Formula & Method & Band offset VBM(Au₂O₃) − VBM(InPS₄) [eV] & Band offset CBM(Au₂O₃) − CBM(InPS₄) [eV] \\
\hline
Fdd2 Au2O3(010) on I-4 InPS4(100) & r2SCAN+rVV10 with HSE06 band edges & -0.16 & -1.12 \\